DFT results

ZrS2 (R-3m) by rVV10 => volume 24 Å³/atom
Sr2AgCuS4 (C2/m) by DFT-PBEsol => volume 23 Å³/atom
Ga5AlSb6 (Pmm2) by DFT-PBEsol => volume 29 Å³/atom
SiGe2 (Imm2) by optB88-vdW => volume 23 Å³/atom
phosphorus pentafluoride (P63/mmc) by rVV10 (remark: doubtful: two programs disagree under rVV10) => volume 13 Å³/atom
Hg3Sn2Se4Te (R3m) by DFT-PBEsol => volume 25 Å³/atom
Pb4Se2STe (Cm), -1% uniaxial strain along [001] by PET-MAD-S 1.6 (machine-learned potential) => volume 30 Å³/atom
YAg3P (P4mm) by mBEEF => volume 20 Å³/atom